First-principles data

Q: What does PET-OMAD-S (machine-learned potential) give for YScAlN$_3$ in P3m1?
A: The lowest optical phonon at the zone centre (negative if imaginary) is 142.3 cm⁻¹, the mean lattice thermal conductivity at 300 K is 8.541 W/(m K), the lattice thermal conductivity across the c axis at 300 K is 8.826 W/(m K), the lattice thermal conductivity along the c axis at 300 K is 7.972 W/(m K) and the mean lattice thermal conductivity at 300 K with a single isotope of each element is 8.542 W/(m K).

Task: estimate the Stillinger-Weber (force field) result for Cd$_6$HgSe$_3$Te$_4$ in R3m.
Answer: lowest optical phonon at the zone centre (negative if imaginary) 22.58 cm⁻¹

Task: estimate the DFT-PBEsol result for CaMg$_2$Pd$_3$ in P4/mmm.
Answer: lowest optical phonon at the zone centre (negative if imaginary) 78.12 cm⁻¹

Q: What does hybrid DFT (HSE06) give for Sc$_2$N in R-3m?
A: The lowest optical phonon at the zone centre (negative if imaginary) is 217.1 cm⁻¹.